DFT results

Q: What does GGA-PBEsol give for CoSi2 (Fm-3m) (fluorite structure, uniaxial tension along [221], all other stress components relaxed) (remark: not checked against measurements; the functionals may not fail in the same way)?
A: The critical engineering strain εc at peak tensile stress is 25 %.

Task: estimate the ωB97M-V/SMD//B3LYP-D4 with no outer waters result for aqueous [Si(C6H4NO2)(OH)4]⁻ (octahedral, singlet, ligand bound by 1 carboxyl O and 1 ring N; ligand, in any protonation state: picolinate).
Answer: HOMO energy -9.970 eV, LUMO energy (may be a diffuse state) 0.292 eV, implicit-solvent free energy of solvation -305.2 kJ/mol and μ about the COM 14.36 D

Task: estimate the LAK on r2SCAN geometries result for an O atom (neighbours Ga at 1.87 Å (which has 4 O), Zn at 1.88 Å (4 O), Zn at 1.92 Å (3 O); 2.94 Å from the defect) at an O vacancy (charge +1; the missing O was bonded to 3 In and 1 Zn; nearest metals In at 1.8 Å, Zn at 1.9 Å, In at 2.5 Å, In at 2.6 Å and Ga at 3.5 Å) in InGaZnO4 in the amorphous phase (remark: not checked against measurements; a learned potential made the glass; this form is never the stable one in HSE06).
Answer: ¹⁷O isotropic hfcc -54.0 MHz, smallest-magnitude ¹⁷O A-tensor principal component -43.9 MHz, principal value of A(¹⁷O) with the second-largest magnitude -44.2 MHz and principal value of A(¹⁷O) with the largest magnitude -73.8 MHz

Task: estimate the r2SCAN + transition-state theory with a kT/h prefactor result for near-interface oxygen vacancy in a-Al2O3/a-InGaZn4O7 (1.9 Å into the amorphous Al2O3 from interface 1, total charge +2, reaction: H in the O vacancy + H on a nearby anion → the vacancy + H2) (remark: one path at one site in one model; not checked against measurements).
Answer: common logarithm of the zero-point-corrected back-reaction rate in s⁻¹ at 125 °C 7.6 and common logarithm of the zero-point-corrected back-reaction rate in s⁻¹ at 400 °C 10.0

Task: estimate the rev-vdW-DF2 result for substitutional Br on the Rh site 3.3 Å below the Si-terminated (011) surface of MnP-type RhSi (b < a < c setting) (remark: a whole plane shifted sideways, so it may depend on the slab's size; metastable, as a structure with a displaced host atom lies lower).
Answer: height of Br relative to the top atomic plane of the clean surface -3.32 Å, off-site relaxation distance of bromine 0.59 Å, nearest-neighbor Br–Si distance 2.43 Å, nearest-neighbor Br–Rh distance 2.53 Å, Bader charge on Br -0.54 e and maximum displacement of the host atoms 0.64 Å

Q: What does r²SCAN give for H at the coincidence interface of Ru(0001) with Ti(0001) (one solute atom per 1.01 nm², matched at 16:13 surface cells, rotated by 13.9°, Ti strained by 2.2% and 2.2%) (remark: not checked against measurements; an idealized interface, with no sites tried inside the Ti; the conductor would break within itself first)?
A: The surface segregation energy of an interstitial solute from bulk Ru onto the Ru fracture surface (< 0 when bound) is -0.96 eV.

Q: What does PBEsol ΔSCF on r2SCAN+rVV10 geometries give for a C atom (bonded to 3 H and O) of intact adsorbed MeOH on hydroxylated (0001) slab of wurtzite ZnO (bridging OH: 5.6 nm⁻²) (coverage = 0.92/nm2) (remark: the slab has an unscreened polarization field; the slab's own field lowers the top's lines by roughly 0.2 eV against the substrate's; a bond of the surface opens)?
A: The EB(C 1s) (adsorbate-free surface E_vac = 0, calibrated to one experimental line) is 290.12 eV.

Q: What does transition-state theory on rev-vdW-DF2//r2SCAN+rVV10 give for tetrakis(dimethylamido)hafnium adsorbed on a full inhibitor layer of ethanol (bound by EtOH + OH* → C2H5O* + H2O; 4.5 per nm²) on hydroxylated monoclinic ZrO2(-111) facet bearing 4.5 bridging OH groups per square nanometer (1.33 nm² supercell, gas pressure 10 Pa) (remark: not checked against measurements; with estimated vibrations)?
A: The log10(equilibrium coverage) of the molecularly adsorbed species at 250 °C, as a fraction of sites and with reactions neglected is -10.8.

Task: estimate the PBE0-D3(BJ)/SMD//B3LYP-D4 with no outer waters result for the formation of [Ni(NH2OH)2(H2O)4]²⁺ from [Ni(NH2OH)(H2O)5]²⁺ and NH2OH in aqueous solution with release of H2O (ligand, in any protonation state: hydroxylamine) (remark: the same calculation in ωB97M-V/SMD missed its lab check; the method's mean absolute error on like measurements is 8.8 log units).
Answer: binding constant expressed as log10 K at 25 °C 3.0

Task: estimate the PBEsol + Boltzmann transport result for fluorine adsorption system on fcc aluminum (100) with one adsorbed atom per cell (surface cell area 128 Å²) (remark: the same calculation in r2SCAN missed its lab check).
Answer: degree of diffuse electron scattering, 1 - p (0 when purely specular) 0.160, Δρ·d per surface, thick-film limit 1.69 μΩ cm nm, diffuse-scattering cross-section of a single defect 11.4 Å² and defect contribution to resistivity times film thickness, relative to the clean surface and normalized to 1 defect/nm² 1.20 μΩ cm nm

Q: What does r²SCAN give for Cl occupying the oxygen site in amorphous 5:1:6 In-Ga-Zn oxide (O site, d(Zn–O) = 1.90, 1.93 Å and d(In–O) = 2.09 Å in the defect-free cell) (remark: a learned potential made the glass; not checked against measurements; one site in one model; the ion has left its site, so it's more like an interstitial near a neutral vacancy; includes a lasting rearrangement of the glass; in a larger cell the conduction band may take its electrons)?
A: The transition level ε(+/−) measured down from the CBM is -1.33 eV.

Q: What does ωB97M-V//ωB97X-D3(BJ) give for gaseous GeMe3(OtBu) (name: (tert-butoxy)trimethylgermane) (remark: not checked against measurements)?
A: The first vertical ionization energy is 9.10 eV and the adiabatic ionisation potential (AIP) is 8.57 eV.

Q: What does r²SCAN give for an interstitial Ge atom in amorphous hydrogenated silicon carbonitride, a-SiCN:H, containing 39 at.% H (total charge 0, sample mean over the set of cells) (remark: the glass is a bond-switching model)?
A: The Bader charge of Ge at the start of migration is 0.67 e, the total spin magnetic moment at the initial NEB endpoint is 0 Bohr magnetons, the minimum Ge–neighbour separation at the beginning of the migration path is 1.77 Å and the host strain energy at the start of the migration path is 4.44 eV.

Task: estimate the rev-vdW-DF2 result for surface decomposition of SiCl2I2* to SiCl2I* + I* on the Si termination of tetragonal-phase MoSi2(112) (remark: this method missed its lab check).
Answer: apparent activation barrier, referenced to the gas-phase reactant -0.80 eV

Task: estimate the harmonic transition-state theory on r2SCAN+rVV10//rev-vdW-DF2 result for the reaction CH2* → CH* + H* on Rh(211) (remark: the same calculation in rev-vdW-DF2 missed its lab check on barriers; the slab's lower magnetic state isn't used).
Answer: log10 of the rate constant of the forward reaction in s⁻¹ at 200 °C 11.8, log10 of the rate constant of the forward reaction in s⁻¹ at 300 °C 12.0, log10 of the rate constant of the forward reaction in s⁻¹ at 400 °C 12.1 and log10 of the site-normalized backward rate constant in s⁻¹ at unit coverages, 300 °C 5.2

Task: estimate the HSE06 on r2SCAN+rVV10 geometries result for scandium replacing aluminum paired with oxygen replacing nitrogen at the 180-degree domain wall on (10-10) in wurtzite AlN (inversion domain boundary of zigzag IDB* type, charge state +1, defect occupying (0.333, 0.667, 0) and (0.333, 0.667, -0.5) in paraelectric-cell coordinates, wall area per defect 93 Å², wall advancing as a flat plane) (remark: not checked against measurements).
Answer: energy barrier for moving the defect-free domain wall over the same wall area 3.071 eV

Q: What does transition-state theory on rev-vdW-DF2//r2SCAN+rVV10 give for the reaction [C4H9O3P]H* + HfCp(NMe2)3 → [C4H9O3P]Hf(C5H5)(NMe2)2* + HNMe2 (HfCp(NMe2)3 = (cyclopentadienyl)tris(dimethylamido)hafnium) at a full inhibitor layer of butylphosphonic acid (bound by BuPO3H2 + OH* → PC4H10O3* + H2O; 3.4 per nm²) on amorphous SiO2 with 4.1 OH/nm² (1.45 nm² supercell, gas pressure 10 Pa) (remark: not checked against measurements; from a constrained structure, not a true saddle; one patch of a glass that a learned potential made; the slab has a lower form; the top may be a constrained point on the way into the layer; with estimated vibrations)?
A: The lg(r_net / s⁻¹) per site, competing pathways excluded, T = 150 °C is -5.7, the lg(r_net / s⁻¹) per site, competing pathways excluded, T = 250 °C is -5.6 and the lg(r_net / s⁻¹) per site, competing pathways excluded, T = 350 °C is -5.5.

Q: What does DD-RSH-CAM give for interstitial F in alpha-quartz GeO2 (P3121) (remark: a lower state may be missing; the guest may have taken a host atom's site; the host's gap may be too wide; this method missed its lab check)?
A: The transition level ε(2+/0) measured from the VBM is 3.41 eV and the transition level ε(2+/0) measured down from the CBM is 5.25 eV.

Task: estimate the PBEsol on r2SCAN+rVV10 geometries result for oxygen-deficient Pb-doped rutile TiO2 (1 Ti-site Pb and 1 O vacancy in 8 f.u.) (most stable ordering identified (Cm), optimized at zero stress, undistorted rutile axes labeled so that a ≤ b) (remark: not checked against measurements; the rutile cell is partly reconstructed).
Answer: mean Born effective charge Z*aa of O -2.84 e, average O Born charge Z* parallel to b -2.84 e and average dynamical effective charge of oxygen in the c direction -3.17 e

Task: estimate the r2SCAN+rVV10 result for one Na atom on free-standing pristine monolayer 1H-WSe2 (remark: not checked against measurements).
Answer: energy barrier for passing through the monolayer from the landing site 6.10 eV

Task: estimate the ωB97M-V//PBE0-D3(BJ) result for the gas-phase reaction Hf(CF3)(NMe2)3 → Hf(NMe2)3 + CF3 (remark: not checked against measurements).
Answer: BDE_298 370.7 kJ/mol, ΔG_rxn at 298 K and 1 bar 316 kJ/mol, ΔG_rxn at 500 K and 1 bar 277 kJ/mol and ΔG_rxn at 700 K and 1 bar 240 kJ/mol

Q: What does ωB97M-V/C-PCM//B3LYP-D4 give for the breaking of the Si-N bond by OH⁻(aq) in SiN_x modeled as the cluster Si(NH2)F2-N(SiH3)2 (3 additional explicit water molecules, 1 M etchant, associative mechanism) (remark: this method missed its lab check; the change with temperature is unreliable; ωB97M-V's Si-N barriers are far below those from measured etch rates)?
A: The log10 of the Eyring rate constant per bond (s⁻¹) at 80 °C and 1 M etchant is 2.8.

Task: estimate the r2SCAN with semicore states result for an O atom (bonded to 3 Ga at 1.86 to 1.89 Å) in amorphous multicomponent oxide with In, Ga and Zn cations in a mole ratio of 2:3:1 (quenched structure 2, no defects) (remark: such values missed their lab check; a learned potential made the glass).
Answer: C_Q(¹⁷O) 4.93 MHz

Task: estimate the PBEsol + defect scattering theory result for Ta2Si (I4/mcm) (remark: not checked against measurements; this defect holds the excess only below a site fraction of about 2e-07 at 400 °C; spin-orbit coupling would change it).
Answer: ρ0 per at.% excess Ta (dilute limit, Si vacancies) 43.2 μΩ·cm